First-principles data

Crystal	Space group	Case	Method	Remark	Length of the most stretched Ti–N bond at 10% biaxial strain [Å]	Length of the most stretched Ti–N bond at 12% biaxial strain [Å]	Length of the most stretched Ti–N bond at 14% biaxial strain [Å]	Length of the most stretched Ti–N bond at 16% biaxial strain [Å]	Length of the most stretched Ti–N bond at 18% biaxial strain [Å]	Length of the most stretched Ti–N bond at 19% biaxial strain [Å]
TiN	Fm-3m	in biaxial tension in (111), equal strains in the plane, free along its normal	DFT (r2SCAN)	past the first instability in r2SCAN	2.222	2.244	2.266	2.287	2.305	2.312